Simulation summary

In3Ga2AlAs6 (P-4m2), +3.6% uniaxial strain along [100], other dimensions held by PBEsol -> mean distance to the nearest neighbour 2.538 Å, shortest distance from As to its first shell of neighbours 2.492 Å, longest distance from As to its first shell of neighbours 2.655 Å
B2 CoFe (#221), +3% uniaxial deformation along [111], cell otherwise fixed by PBEsol -> mean distance to the nearest neighbour 2.432 Å, shortest distance from Fe to its first shell of neighbours 2.432 Å, longest distance from Fe to its first shell of neighbours 2.497 Å
Sb2As2Se3Te3 (#6), +2.4% uniaxial deformation along [100], cell otherwise fixed by PBE+D3(BJ) -> mean distance to the nearest neighbour 2.674 Å, shortest distance from Te to its first shell of neighbours 2.630 Å, longest distance from Te to its first shell of neighbours 3.336 Å
AlPN2 (#156), in the unit cell of AlBN2 by PBE+D3(BJ) -> mean distance to the nearest neighbour 1.750 Å, mean distance from the P site to its first shell of neighbours 1.730 Å